## orthorhombic Ag<sub>2</sub>Sr<sub>2</sub>AsPO<sub>8</sub> (Amm2)
SOGGA11 results
electron effective mass: 0.48 m_e

## orthorhombic TaCa<sub>3</sub>N<sub>3</sub> (Cmcm)
GGA-PBEsol results
electron effective mass: 0.69 m_e

## monoclinic GaIn<sub>3</sub>S<sub>2</sub>Se<sub>4</sub> (Cm)
GGA-PBEsol results
electron effective mass: 0.21 m_e

## Hf2SiS6 (P-31m)
TASK results
electron effective mass: 0.43 m_e

## monoclinic Ag<sub>3</sub>Cu<sub>2</sub>NaCl<sub>6</sub> (C2)
r²SCAN results
electron effective mass: 0.33 m_e

## tetragonal MgTl<sub>2</sub>GeS<sub>4</sub> (I-42m)
GGA-PBEsol results
electron effective mass: 0.33 m_e

## tetragonal LiGaTe<sub>2</sub> (lithium gallium telluride) (P-4m2)
rSCAN results
remark: doubtful
electron effective mass: 0.15 m_e

## orthorhombic Al<sub>3</sub>GaP<sub>3</sub>Sb (Amm2)
LAK results
electron effective mass: 0.19 m_e

## orthorhombic YCN<sub>2</sub>F (Cmcm)
r²SCAN results
electron effective mass: 0.58 m_e

## Ca2PbCl6 (C2/m)
MS1 results
electron effective mass: 0.94 m_e

## monoclinic Be<sub>2</sub>Cl<sub>3</sub>I (Cm)
DFT-LDA results
electron effective mass: 0.63 m_e

## tetragonal ZnSr<sub>3</sub>N<sub>2</sub>O (P4/mmm)
r²SCAN results
remark: doubtful
electron effective mass: 0.56 m_e

## monoclinic InSi<sub>3</sub>C<sub>3</sub>N (Pm)
SCAN+rVV10 results
electron effective mass: 0.43 m_e

## PbGe3Se2Te2 (Cm)
r²SCAN results
remark: doubtful
electron effective mass: 0.23 m_e

## MgCu2SiTe4 (I-42m)
OFR2 results
remark: doubtful
electron effective mass: 0.33 m_e

## V4Co4SiGe3 (P-43m)
DFT-LDA results
electron effective mass: 0.35 m_e